First-principles data

At the r²SCAN level, neutral antisite Ti on the Sb sublattice in TaTi2Sb in P42/mmc (supercell size: 32 atoms) shows a density of states within about 0.4 eV of the Fermi level of 1.180 states/eV per atom.
At the HSE06 level, a Hf-for-Ca substitution in CuCa2O3 in Immm (1/10 substitution) shows a density of states within about 0.4 eV of the Fermi level of 0.138 states/eV per atom.
According to HISS, an Al-for-Ga substitution in GaIn5TeSe5 in P3m1 (1/4 substitution) has a calculated widest gap near the Fermi level of 1.223 eV and a calculated gap between filled and empty levels of 1.223 eV.
At the r²SCAN level, Sb substituting for Si in ZnIn6SiN8 in P-42m (1 in 4) (remark: doubtful) shows a net spin moment of the cell of 0.500 μB and a largest spin moment on one atom of 0.025 μB.